According to DFT (LDA), Pb5Sn2S5Se2 in R3m, rhombohedral (-1.5% isotropic strain within the (10-10) plane) has a cell volume per atom of 24.4 Å3/atom.
According to RPBE, Ca2CuFeO4 in P4/mmm (+2.4% biaxial strain in the (001) plane) has a density of states within about 0.2 eV of the Fermi energy of 0.264 states/eV per atom, a spin polarization ratio near the Fermi energy of -46.31 % and a maximum local spin moment of 3.090 μ_B.
At the HSE06@PBE level, Ga2Al2Sb3As in R3m (+0.5% biaxial strain in the (11-20) plane) shows a calculated direct band gap of 0.841 eV.
According to PET-OMAD-S (machine-learned potential), HfGeN2 in P4/mmm, tetragonal has a bulk modulus K of 214 GPa.
According to PET-MAD-S 1.6 (machine-learned potential), ordered Ti0.5Hf0.5Se2 in Imma, orthorhombic (remark: without LO-TO splitting) has a highest optical phonon frequency at Γ of 282 cm^-1.
According to MACE-MPA-0 (machine-learned potential), MgCdZn2O4 in Pm has a Voigt–Reuss–Hill shear modulus of 27.20 GPa and a Hill-averaged Young's modulus of 74.73 GPa.
At the MACE-MPA-0 (machine-learned potential) level, the calcium cerium zirconium oxide CaCeZr2O7 in Imma, orthorhombic (+3% isotropic strain within the (100) plane) shows a cell volume per atom of 14.4 Å3/atom.
According to DFT (PBE), SrMnSn2 in I4/mmm (remark: not the ground state) has a calculated band gap Eg of 0.00 eV.
According to hybrid DFT (HSE06), ordered Ge0.25Si0.75 in P3m1, trigonal has a calculated band gap Eg of 0.98 eV.
At the SevenNet-l3i5+D3(BJ) (machine-learned potential) level, ordered AlTe0.25Se0.5S0.25 in P3m1, trigonal (+0.8% axial strain in the [1-100] direction) shows a strain-induced change in total energy of 0.324 meV atom⁻¹ and a uniaxial stress (+ tensile, − compressive) of 0.491 GPa.
According to DFT (PBEsol), the strontium lead titanium oxide SrPbTi2O6 in I4mm, tetragonal has a calculated band gap Eg of 1.91 eV. Measurements on Pb0.5Sr0.5TiO3 (alloy) find an optical gap of 3.55 eV (film).
According to HSE06@PBE, Y2GeO5 in C2/c, monoclinic has a calculated band gap Eg of 5.91 eV.